First-principles data

r2SCAN predicts that Sc2Ti2Ni7Pd5 (space group I-42m) (+3% biaxial strain in the (001) plane, other dimensions held) has a mean distance to the nearest neighbour of 2.662 Å, a shortest distance from Ni to its first shell of neighbours of 2.630 Å and a longest distance from Ni to its first shell of neighbours of 2.784 Å.
r2SCAN predicts that Ga4Al2As3Bi3 (space group P3m1, no. 156) (+1.8% shear deformation between [11-20] and [0001]) has a mean distance to the nearest neighbour of 2.543 Å, a shortest distance from Bi to its first shell of neighbours of 2.661 Å and a longest distance from Bi to its first shell of neighbours of 2.746 Å.
r2SCAN+D3(BJ) gives the tantalum niobium selenide TaNbSe (space group P4mm, no. 99) (lattice fixed to that of TaNbS) a mean distance to the nearest neighbour of 2.653 Å and a mean distance from the Se site to its 5 nearest neighbours of 2.631 Å.
PBEsol gives the Co-Mn compound Co3Mn (space group P-6m2, no. 187) (lattice fixed to that of Co3Pt) a mean distance to the nearest neighbour of 2.498 Å and a mean distance from the Mn site to its 12 nearest neighbours of 2.588 Å.